{"formula": "diamond-cubic Ge", "case": "nearest-neighbor Va_Ge–Bi_Ge pair, at the measured lattice, charge 0, spin 1/2, about Cs symmetry, nucleus: Ge with 4 Ge at 2.45 to 2.46 Å, 4.18 Å from the atom with the most spin, mean of 2 alike", "xc": "r²SCAN on HSE06 geometries", "remark": "probably depends on the cell's size; sensitive to the k-mesh; rough, as it's sensitive to the k-mesh; the isotropic part lacks core polarization", "⁷³Ge isotropic HF parameter a [MHz]": -4.46, "⁷³Ge dipolar hyperfine constant T (A∥ = a_iso + 2T) [MHz]": -1.93}
{"formula": "alpha-quartz GeO2", "sg": "P3121", "case": "F on O's site next to a vacancy of O, charge 0, spin 1/2, about C1 symmetry, nucleus: Ge with 3 O at 1.78 to 1.79 Å, with the most spin", "xc": "DD-PBE0 on HSE06 geometries", "remark": "this charge is never the stable one; the isotropic part lacks core polarization", "⁷³Ge isotropic HF parameter a [MHz]": -552, "⁷³Ge dipolar hyperfine constant T (A∥ = a_iso + 2T) [MHz]": -12.5}
{"formula": "zinc-blende SiGe", "sg": "F-43m", "case": "Ag on Si's site, an ordered alloy, charge 0, spin 1/2, about Cs symmetry, nucleus: Ge with 3 Si at 2.35 to 2.40 Å and 1 Ag at 2.51 Å, 4.02 Å from the atom with the most spin", "xc": "HSE06", "remark": "not the lowest state that a search found; not HSE06's ground state; may be spin-contaminated; sensitive to the k-mesh; rough, as it's sensitive to the k-mesh; the isotropic part lacks core polarization", "⁷³Ge isotropic HF parameter a [MHz]": 50.5, "⁷³Ge dipolar hyperfine constant T (A∥ = a_iso + 2T) [MHz]": 13.9}
{"formula": "wurtzite AlN", "sg": "P63mc", "case": "B on Al's site next to Ge on Al's site, charge 0, spin 1/2, about C1 symmetry, nucleus: Ge with 4 N at 1.95 to 2.08 Å, part of the defect and with the most spin", "xc": "r²SCAN on HSE06 geometries", "remark": "this charge is never the stable one; the isotropic part lacks core polarization", "⁷³Ge isotropic HF parameter a [MHz]": -568, "⁷³Ge dipolar hyperfine constant T (A∥ = a_iso + 2T) [MHz]": -8.62}
{"formula": "hexagonal La₂O₃", "case": "nearest-neighbor N_O–Ge_La pair, charge +3, spin 1/2, on the O site with 4 La at a mean 2.39 Å, about C1 symmetry, nucleus: Ge with 3 O at 1.75 to 1.77 Å and 1 N at 1.91 Å, part of the defect, 1.91 Å from the atom with the most spin", "xc": "PBEsol on HSE06 geometries", "remark": "the isotropic part lacks core polarization", "⁷³Ge isotropic HF parameter a [MHz]": 16.0, "⁷³Ge dipolar hyperfine constant T (A∥ = a_iso + 2T) [MHz]": 0.50}
{"formula": "m-ZrO₂", "case": "nearest-neighbor Mg_Zr–Ge_Zr pair, charge -1, spin 1/2, about C1 symmetry, nucleus: Ge with 6 O at 1.85 to 2.04 Å, part of the defect, 1.85 Å from the atom with the most spin", "xc": "r²SCAN on HSE06 geometries", "remark": "this charge is never the stable one; the isotropic part lacks core polarization", "⁷³Ge isotropic HF parameter a [MHz]": 8.66, "⁷³Ge dipolar hyperfine constant T (A∥ = a_iso + 2T) [MHz]": 0.26}
{"formula": "alpha-Al2O3", "sg": "R-3c", "case": "F on O's site next to Ge on Al's site, charge +1, spin 1/2, about C1 symmetry, nucleus: Ge with 5 O at 1.88 to 2.13 Å, part of the defect and with the most spin", "xc": "r²SCAN on HSE06 geometries", "remark": "this charge is never the stable one; the isotropic part lacks core polarization", "⁷³Ge isotropic HF parameter a [MHz]": -1229, "⁷³Ge dipolar hyperfine constant T (A∥ = a_iso + 2T) [MHz]": -12.4}
{"formula": "hexagonal GaN", "case": "nearest-neighbor Va_N–Ge_Ga pair, charge +1, spin 1/2, about C3v symmetry, nucleus: Ge with 3 N at 1.92 Å, part of the defect and with the most spin", "xc": "HSE06", "remark": "the isotropic part lacks core polarization", "⁷³Ge isotropic HF parameter a [MHz]": -429, "⁷³Ge dipolar hyperfine constant T (A∥ = a_iso + 2T) [MHz]": -13.7}
{"formula": "zircon-type HfSiO₄", "case": "Ge_Hf, charge +1, spin 1/2, about C1 symmetry, nucleus: Ge with 6 O at 1.89 to 2.01 Å, part of the defect, 2.91 Å from the atom with the most spin", "xc": "DD-PBE0 on HSE06 geometries", "remark": "the isotropic part lacks core polarization", "⁷³Ge isotropic HF parameter a [MHz]": -0.56, "⁷³Ge dipolar hyperfine constant T (A∥ = a_iso + 2T) [MHz]": 0.04}